| compound | case | functional | remark | Ru 3d5/2 binding energy (referenced to the Fermi level, calibrated to one measured line) [eV] | Ru 3d5/2 core-level shift with respect to the substrate line [eV] |
|---|---|---|---|---|---|
| Ru(0001), with a quarter layer of O in hcp hollows (2×2) | surface Ru atom (bonded to O and 9 Ru, and to Cl of the adsorbate; 1.1 Å below the adsorbate-free surface's top heavy atom; one of 2 alike) beside intact adsorbed WCl5, coverage 0.99 per nm² | RPBE ΔSCF on r2SCAN+rVV10 geometries | its lab check passed, but had no case like this | 280.13 | 0.14 |